* Mn4Se3S2 (space group C2/m, #12): r²SCAN (remark: metallic, and in good metals electrons carry most of the heat) bulk-to-shear modulus ratio 1.79, longitudinal elastic wave velocity (v_l) 4.54 km/s, S-wave velocity V_S 2.57 km/s, average sound speed v_avg 2.86 km/s, Debye temperature θ_D 314 K, minimum lattice thermal conductivity κ_min 0.74 W/(m·K)
* yttrium sulfate (space group R-3c, #167): r²SCAN bulk-to-shear modulus ratio 2.65, longitudinal elastic wave velocity (v_l) 5.27 km/s, S-wave velocity V_S 2.64 km/s, average sound speed v_avg 2.96 km/s, Debye temperature θ_D 342 K, minimum lattice thermal conductivity κ_min 0.88 W/(m·K)
* double perovskite Sr2HoTaO6: r²SCAN bulk-to-shear modulus ratio 1.85, longitudinal elastic wave velocity (v_l) 6.00 km/s, S-wave velocity V_S 3.36 km/s, average sound speed v_avg 3.74 km/s, Debye temperature θ_D 462 K, minimum lattice thermal conductivity κ_min 1.2 W/(m·K)
* Ti4NbRu5 (space group P4/mmm, #123): r²SCAN (remark: metallic, and in good metals electrons carry most of the heat) bulk-to-shear modulus ratio 2.17, longitudinal elastic wave velocity (v_l) 6.51 km/s, S-wave velocity V_S 3.48 km/s, average sound speed v_avg 3.89 km/s, Debye temperature θ_D 473 K, minimum lattice thermal conductivity κ_min 1.3 W/(m·K)
* Y3Rh3InSn2 (space group Amm2, #38): r²SCAN (remark: metallic, and in good metals electrons carry most of the heat) bulk-to-shear modulus ratio 3.30, longitudinal elastic wave velocity (v_l) 4.39 km/s, S-wave velocity V_S 2.04 km/s, average sound speed v_avg 2.29 km/s, Debye temperature θ_D 248 K, minimum lattice thermal conductivity κ_min 0.62 W/(m·K)
* Sc2WO6 (space group P42/mnm, #136): r²SCAN bulk-to-shear modulus ratio 2.14, longitudinal elastic wave velocity (v_l) 7.49 km/s, S-wave velocity V_S 4.02 km/s, average sound speed v_avg 4.49 km/s, Debye temperature θ_D 588 K, minimum lattice thermal conductivity κ_min 1.7 W/(m·K)
* ZrNbBi (space group I4/mmm, #139): r²SCAN (remark: metallic, and in good metals electrons carry most of the heat) bulk-to-shear modulus ratio 3.70, longitudinal elastic wave velocity (v_l) 3.95 km/s, S-wave velocity V_S 1.76 km/s, average sound speed v_avg 1.99 km/s, Debye temperature θ_D 210 K, minimum lattice thermal conductivity κ_min 0.52 W/(m·K)
* Sr2La2CuMnO8 (space group C2/m, #12): r2SCAN+U bulk-to-shear modulus ratio 1.86, longitudinal elastic wave velocity (v_l) 6.26 km/s, S-wave velocity V_S 3.51 km/s, average sound speed v_avg 3.90 km/s, Debye temperature θ_D 491 K, minimum lattice thermal conductivity κ_min 1.3 W/(m·K)
* KMnCl3·2H2O (space group P-1): r2SCAN+U bulk-to-shear modulus ratio 2.34, longitudinal elastic wave velocity (v_l) 3.75 km/s, S-wave velocity V_S 1.96 km/s, average sound speed v_avg 2.19 km/s, Debye temperature θ_D 259 K, minimum lattice thermal conductivity κ_min 0.67 W/(m·K)
* LaCo6As4 (space group P-6m2, #187): r²SCAN (remark: metallic, and in good metals electrons carry most of the heat) bulk-to-shear modulus ratio 1.37, longitudinal elastic wave velocity (v_l) 4.92 km/s, S-wave velocity V_S 2.99 km/s, average sound speed v_avg 3.31 km/s, Debye temperature θ_D 408 K, minimum lattice thermal conductivity κ_min 1.0 W/(m·K)
* Bi3HfNbO9 (space group P21, #4): r²SCAN bulk-to-shear modulus ratio 1.28, longitudinal elastic wave velocity (v_l) 4.07 km/s, S-wave velocity V_S 2.51 km/s, average sound speed v_avg 2.77 km/s, Debye temperature θ_D 341 K, minimum lattice thermal conductivity κ_min 0.86 W/(m·K)
* ScAuGa2 (space group Cmcm): r²SCAN (remark: metallic, and in good metals electrons carry most of the heat) bulk-to-shear modulus ratio 2.46, longitudinal elastic wave velocity (v_l) 4.33 km/s, S-wave velocity V_S 2.22 km/s, average sound speed v_avg 2.49 km/s, Debye temperature θ_D 285 K, minimum lattice thermal conductivity κ_min 0.72 W/(m·K)
* Sr3Ga8Ti3O20 (space group P-1, #2): r2SCAN+U bulk-to-shear modulus ratio 2.16, longitudinal elastic wave velocity (v_l) 5.68 km/s, S-wave velocity V_S 3.04 km/s, average sound speed v_avg 3.40 km/s, Debye temperature θ_D 428 K, minimum lattice thermal conductivity κ_min 1.2 W/(m·K)
* Y3RhIn3Sn2 (space group P-62m, #189): r²SCAN (remark: metallic, and in good metals electrons carry most of the heat) bulk-to-shear modulus ratio 1.58, longitudinal elastic wave velocity (v_l) 4.44 km/s, S-wave velocity V_S 2.60 km/s, average sound speed v_avg 2.88 km/s, Debye temperature θ_D 297 K, minimum lattice thermal conductivity κ_min 0.64 W/(m·K)
* Pd25Ge9 (space group P-3, #147): r²SCAN (remark: metallic, and in good metals electrons carry most of the heat) bulk-to-shear modulus ratio 4.66, longitudinal elastic wave velocity (v_l) 4.48 km/s, S-wave velocity V_S 1.83 km/s, average sound speed v_avg 2.07 km/s, Debye temperature θ_D 251 K, minimum lattice thermal conductivity κ_min 0.75 W/(m·K)
* Ag3NbSe4 (space group P-43m, #215): r2SCAN+rVV10 bulk-to-shear modulus ratio 2.40, longitudinal elastic wave velocity (v_l) 2.69 km/s, S-wave velocity V_S 1.39 km/s, average sound speed v_avg 1.56 km/s, Debye temperature θ_D 151 K, minimum lattice thermal conductivity κ_min 0.32 W/(m·K)
* Pd2CuAu2 (space group C2/m): r²SCAN bulk-to-shear modulus ratio 4.53, longitudinal elastic wave velocity (v_l) 3.86 km/s, S-wave velocity V_S 1.60 km/s, average sound speed v_avg 1.81 km/s, Debye temperature θ_D 216 K, minimum lattice thermal conductivity κ_min 0.64 W/(m·K)
* BiAuOS (space group C2/m, #12): r²SCAN bulk-to-shear modulus ratio 1.81, longitudinal elastic wave velocity (v_l) 2.99 km/s, S-wave velocity V_S 1.68 km/s, average sound speed v_avg 1.87 km/s, Debye temperature θ_D 210 K, minimum lattice thermal conductivity κ_min 0.50 W/(m·K)
* C24H28O11S2 (space group C2, #5): r2SCAN+rVV10 bulk-to-shear modulus ratio 2.99, longitudinal elastic wave velocity (v_l) 3.49 km/s, S-wave velocity V_S 1.68 km/s, average sound speed v_avg 1.88 km/s, Debye temperature θ_D 264 K, minimum lattice thermal conductivity κ_min 0.84 W/(m·K)
* C12H8O3 (space group P-1, #2): r2SCAN+rVV10 bulk-to-shear modulus ratio 2.48, longitudinal elastic wave velocity (v_l) 3.69 km/s, S-wave velocity V_S 1.89 km/s, average sound speed v_avg 2.12 km/s, Debye temperature θ_D 301 K, minimum lattice thermal conductivity κ_min 0.94 W/(m·K)
* Mg2FeRuO6 (space group R3, #146): r2SCAN+U bulk-to-shear modulus ratio 2.02, longitudinal elastic wave velocity (v_l) 7.84 km/s, S-wave velocity V_S 4.29 km/s, average sound speed v_avg 4.78 km/s, Debye temperature θ_D 655 K, minimum lattice thermal conductivity κ_min 1.9 W/(m·K)
* NaSmCoWO6 (space group P21, #4): r2SCAN+U bulk-to-shear modulus ratio 2.24, longitudinal elastic wave velocity (v_l) 5.62 km/s, S-wave velocity V_S 2.97 km/s, average sound speed v_avg 3.32 km/s, Debye temperature θ_D 435 K, minimum lattice thermal conductivity κ_min 1.2 W/(m·K)
* Sr2Ag3Au2 (space group C2/m, #12): r²SCAN (remark: metallic, and in good metals electrons carry most of the heat) bulk-to-shear modulus ratio 2.77, longitudinal elastic wave velocity (v_l) 3.14 km/s, S-wave velocity V_S 1.55 km/s, average sound speed v_avg 1.74 km/s, Debye temperature θ_D 180 K, minimum lattice thermal conductivity κ_min 0.42 W/(m·K)
* TiCo3Ga2 (space group P-3m1, #164): r²SCAN (remark: metallic, and in good metals electrons carry most of the heat) bulk-to-shear modulus ratio 1.73, longitudinal elastic wave velocity (v_l) 6.12 km/s, S-wave velocity V_S 3.49 km/s, average sound speed v_avg 3.88 km/s, Debye temperature θ_D 504 K, minimum lattice thermal conductivity κ_min 1.4 W/(m·K)